Computed values

According to HISS, N_O in ferroelectric orthorhombic HfO2 (O site, CN = 3 (Hf), d_avg = 2.10 Å, M = 0 μB (q = +1), 1 μB (q = 0)) (remark: a lower electronic state was found; such values missed their lab check) has a vertical photoionisation energy for hole release from charge state +1 of 6.92 eV.

At the DD-r2SCAN level, Y on Zr's site next to interstitial H in HfZrO4 (Pc) (net spin 1 μB at charge +1 and 0 μB at charge 0, in a metastable form at charge 0) (remark: the same atoms are lower as another defect; the host also self-traps holes; such values missed their lab check) shows a vertical photoionisation energy for hole release from charge state +1 of 2.26 eV.